Compound & System & Functional & Remark & ¹⁷O QCC (C_Q) [MHz] & Asymmetry parameter η of the electric field gradient tensor \\
\hline
amorphous InGaZnO_x (In/Ga/Zn molar ratio 3/1/1) & O atom (bonded to 1 In and 2 Ga; 3.31 Å from the defect) at interstitial H (charge -1; as a hydroxyl; nearest metals Ga at 2.5 Å, In at 2.6 Å, In at 2.6 Å, Ga at 2.6 Å and In at 3.1 Å) & r2SCAN & such values missed their lab check; a learned potential made the glass; metals trap two of the electrons, and in HSE06 such forms are almost never as stable as charge +1 & 5.04 & 0.77 \\